DFT results

[transition-state theory on RPBE with PBEsol's prefactor] isolated Ag adatom on Ir(110) (remark: the same calculation in r2SCAN+rVV10 missed its lab check on barriers; the prefactor is assumed, and may be tenfold off): kex per path, adatom ↔ surface atom (T = 25 °C) = 3.5e-10 s⁻¹, kex per path, adatom ↔ surface atom (T = 100 °C) = 8.3e-06 s⁻¹, kex per path, adatom ↔ surface atom (T = 250 °C) = 0.81 s⁻¹, kex per path, adatom ↔ surface atom (T = 400 °C) = 470 s⁻¹
[transition-state theory on r²SCAN+rVV10] lone Ni atom adsorbed on Al(111) with both in-plane lattice constants expanded by 1.5% (remark: not checked against measurements; the prefactor is assumed, and may be tenfold off; only a scale, as the barrier is under 3 kT): kex per path, adatom ↔ surface atom (T = 100 °C) = 2.1e+11 s⁻¹, kex per path, adatom ↔ surface atom (T = 250 °C) = 4.6e+11 s⁻¹, kex per path, adatom ↔ surface atom (T = 400 °C) = 7.2e+11 s⁻¹
[transition-state theory on r²SCAN+rVV10] a single Co adatom on one layer of pseudomorphic Ru on Mo(110) (remark: not checked against measurements; the adatom is partly embedded, or the surface buckles under it; probably depends on the cell's size; the added element's arrangement is assumed; the prefactor is assumed, and may be tenfold off): kex per path, adatom ↔ surface atom (T = 25 °C) = 1.2 s⁻¹, kex per path, adatom ↔ surface atom (T = 100 °C) = 540 s⁻¹, kex per path, adatom ↔ surface atom (T = 250 °C) = 620000 s⁻¹, kex per path, adatom ↔ surface atom (T = 400 °C) = 3.3e+07 s⁻¹
[transition-state theory on RPBE with r²SCAN+rVV10's prefactor] a single Zn adatom on Au(100) (remark: the same calculation in r2SCAN+rVV10 missed its lab check on barriers; the prefactor is assumed, and may be tenfold off): kex per path, adatom ↔ surface atom (T = 25 °C) = 5.4e+10 s⁻¹, kex per path, adatom ↔ surface atom (T = 100 °C) = 1.4e+11 s⁻¹
[transition-state theory on RPBE with PBEsol's prefactor] a single Ta adatom on W(211) (remark: the same calculation in r2SCAN+rVV10 missed its lab check on barriers; the prefactor is assumed, and may be tenfold off): kex per path, adatom ↔ surface atom (T = 25 °C) = 9.7e-21 s⁻¹, kex per path, adatom ↔ surface atom (T = 100 °C) = 3e-14 s⁻¹, kex per path, adatom ↔ surface atom (T = 250 °C) = 7.5e-07 s⁻¹, kex per path, adatom ↔ surface atom (T = 400 °C) = 0.0095 s⁻¹
[transition-state theory on PBEsol with r²SCAN+rVV10's prefactor] lone Ag atom adsorbed on Cu(110) with both in-plane lattice constants expanded by 3% (remark: not checked against measurements; the prefactor is assumed, and may be tenfold off): kex per path, adatom ↔ surface atom (T = 25 °C) = 5300 s⁻¹, kex per path, adatom ↔ surface atom (T = 100 °C) = 270000 s⁻¹, kex per path, adatom ↔ surface atom (T = 250 °C) = 2.3e+07 s⁻¹, kex per path, adatom ↔ surface atom (T = 400 °C) = 2.8e+08 s⁻¹
[transition-state theory on RPBE with r²SCAN+rVV10's prefactor] single W adatom on the Ta(110) surface alloy with 25 at.% Zn in the outermost layer (remark: not checked against measurements; the added element's arrangement is assumed; the prefactor is assumed, and may be tenfold off): kex per path, adatom ↔ surface atom (T = 25 °C) = 0.026 s⁻¹, kex per path, adatom ↔ surface atom (T = 100 °C) = 18 s⁻¹, kex per path, adatom ↔ surface atom (T = 250 °C) = 31000 s⁻¹, kex per path, adatom ↔ surface atom (T = 400 °C) = 1.9e+06 s⁻¹
[transition-state theory on RPBE with r²SCAN+rVV10's prefactor] single Co adatom on Cu(1 ML, pseudomorphic)/Pt(111) (remark: not checked against measurements; it's partly embedded in the top layer; the added element's arrangement is assumed; the prefactor is assumed, and may be tenfold off): kex per path, adatom ↔ surface atom (T = 25 °C) = 5.3e+09 s⁻¹, kex per path, adatom ↔ surface atom (T = 100 °C) = 2e+10 s⁻¹, kex per path, adatom ↔ surface atom (T = 250 °C) = 9.6e+10 s⁻¹
[transition-state theory on PBEsol with r²SCAN+rVV10's prefactor] lone Al atom adsorbed on Ag(111) with both in-plane lattice constants expanded by 1.5% (remark: not checked against measurements; the prefactor is assumed, and may be tenfold off): kex per path, adatom ↔ surface atom (T = 25 °C) = 9.2 s⁻¹, kex per path, adatom ↔ surface atom (T = 100 °C) = 1900 s⁻¹, kex per path, adatom ↔ surface atom (T = 250 °C) = 780000 s⁻¹, kex per path, adatom ↔ surface atom (T = 400 °C) = 2.2e+07 s⁻¹
[transition-state theory on r²SCAN+rVV10] isolated Ge adatom on Rh(100) (remark: this method missed its lab check on barriers; the program warned about an electronic state; the prefactor is assumed, and may be tenfold off): kex per path, adatom ↔ surface atom (T = 25 °C) = 2.3e-09 s⁻¹, kex per path, adatom ↔ surface atom (T = 100 °C) = 4.5e-05 s⁻¹, kex per path, adatom ↔ surface atom (T = 250 °C) = 3.4 s⁻¹, kex per path, adatom ↔ surface atom (T = 400 °C) = 1700 s⁻¹
[transition-state theory on r²SCAN+rVV10] isolated Ni adatom on Zn(0001) (remark: this method missed its lab check on barriers; the adatom is partly embedded, or the surface buckles under it; the prefactor is assumed, and may be tenfold off): kex per path, adatom ↔ surface atom (T = 25 °C) = 1100 s⁻¹, kex per path, adatom ↔ surface atom (T = 100 °C) = 130000 s⁻¹, kex per path, adatom ↔ surface atom (T = 250 °C) = 3.1e+07 s⁻¹, kex per path, adatom ↔ surface atom (T = 400 °C) = 6.8e+08 s⁻¹